DFT results

## 3C-SiC (F-43m), I on C's site, charge +1, no free-carrier scattering, 1e20 defects/cm³
HSE06 (partly with r2SCAN force constants) + T-matrix and Boltzmann transport results
remark: the same calculation in r2SCAN missed its lab check on dopants that give free carriers; the defect's scattering is probably a little low; from a small supercell, whose images affect the defect strongly
mean phonon-defect scattering rate from the force-constant change alone (2 THz): 0.13 ns⁻¹
mean phonon-defect scattering rate from the force-constant change alone (3 THz): 0.91 ns⁻¹
mean phonon-defect scattering rate from the force-constant change alone (4 THz): 5.3 ns⁻¹
mean phonon-defect scattering rate from the force-constant change alone (6 THz): 280 ns⁻¹
mean phonon-defect scattering rate from the force-constant change alone (8 THz): 110 ns⁻¹
mean phonon-defect scattering rate from the force-constant change alone (12 THz): 110 ns⁻¹

## carbon (Fd-3m, No. 227), substitutional Ba, 1×10²⁰ cm⁻³ of defects in the -2 charge state, neglecting phonon-carrier scattering
r2SCAN + T-matrix and Boltzmann transport results
remark: this method missed its lab check on dopants that give free carriers
mean phonon-defect scattering rate from the force-constant change alone (4 THz): 1.4 ns⁻¹
mean phonon-defect scattering rate from the force-constant change alone (6 THz): 8.8 ns⁻¹
mean phonon-defect scattering rate from the force-constant change alone (8 THz): 42 ns⁻¹
mean phonon-defect scattering rate from the force-constant change alone (12 THz): 380 ns⁻¹
mean phonon-defect scattering rate from the force-constant change alone (16 THz): 190 ns⁻¹
mean phonon-defect scattering rate from the force-constant change alone (24 THz): 180 ns⁻¹

## wurtzite zinc monoxide, substitutional B on the O site, 1E20 defects/cm3 of charge +3, B shifted off its lattice site (interstitial-like, adjacent vacancy), phonon scattering by carriers not included
r2SCAN + T-matrix and Boltzmann transport results
remark: this method missed its lab check on dopants that give free carriers; the defect's scattering is probably a little low
mean phonon-defect scattering rate from the force-constant change alone (1.5 THz): 92 ns⁻¹
mean phonon-defect scattering rate from the force-constant change alone (2 THz): 140 ns⁻¹
mean phonon-defect scattering rate from the force-constant change alone (3 THz): 160 ns⁻¹
mean phonon-defect scattering rate from the force-constant change alone (4 THz): 170 ns⁻¹

## bixbyite In2O3 (Ia-3), Ir on In's site, S6-symmetric In site, charge +1, 1 unpaired electron, no free-carrier scattering, 1e20 defects/cm³
HSE06 (partly with r2SCAN force constants) + T-matrix and Boltzmann transport results
remark: the same calculation in r2SCAN missed its lab check on dopants that give free carriers; the defect's scattering is probably a little low; leaves out scattering by the defect's spin or reorientation
mean phonon-defect scattering rate from the force-constant change alone (0.5 THz): 0.0087 ns⁻¹
mean phonon-defect scattering rate from the force-constant change alone (1 THz): 0.13 ns⁻¹
mean phonon-defect scattering rate from the force-constant change alone (1.5 THz): 0.65 ns⁻¹
mean phonon-defect scattering rate from the force-constant change alone (2 THz): 2.2 ns⁻¹
mean phonon-defect scattering rate from the force-constant change alone (3 THz): 18 ns⁻¹
mean phonon-defect scattering rate from the force-constant change alone (4 THz): 35 ns⁻¹